Simulation summary

Formula, Space group, System, Theory, ΔHf [eV atom⁻¹]
HfZrBCl2, P3m1, -, r2SCAN+rVV10, -1.64
Rb2AgRhI6, "C2/m, No. 12", nonmagnetic calculation, r2SCAN+rVV10, -0.84
Y4BCF, "R-3m, No. 166", -, r²SCAN, -1.13
CaGa2Te4, "I422, No. 97", -, r²SCAN, -0.80
K3PdF5, "C2/m, No. 12", -, r2SCAN+rVV10, -2.52
sodalite-type LaB3C3, -, -, r²SCAN, -0.13
Y2CI2, R-3m, -, r2SCAN+D4, -1.20
RbC4N3, "P-1, No. 2", -, r²SCAN, 0.09
Ti3AuN, "Pm-3m, No. 221", -, r2SCAN+rVV10, -1.17
Na4CuAgAs2, "Pmma, No. 51", -, r2SCAN+rVV10, -0.44
SbB4As3O16, "P-4, No. 81", -, r2SCAN+rVV10, -1.84
Sr3GeS4, R3m, -, r²SCAN, -1.92
TlAlS2, Pnma, -, r2SCAN+rVV10, -1.00
Ba3Br5F, "Amm2, No. 38", -, r2SCAN+rVV10, -2.82
Cu2SiSe3, Imm2, -, r²SCAN, -0.35
LuAuIn, "P-6m2, No. 187", -, r²SCAN, -0.70
Be3PoBr4, "P1, No. 1", -, r2SCAN+rVV10, -0.80
CaAl2P2, "R-3m, No. 166", -, r2SCAN+rVV10, -0.88
RbCaI3, "R3c, No. 161", -, r2SCAN+rVV10, -1.78
TaMoSe4, "P-6m2, No. 187", -, optB86b-vdW, -0.74
PbBi2Po2S2, "R-3m, No. 166", -, optB86b-vdW, -0.34
Na5H5B6O14, P-1, -, HSE, -2.01
LuScNi2B8, "Amm2, No. 38", -, r²SCAN, -0.59
Nb3TeBr7, "P3m1, No. 156", -, r2SCAN+rVV10, -1.08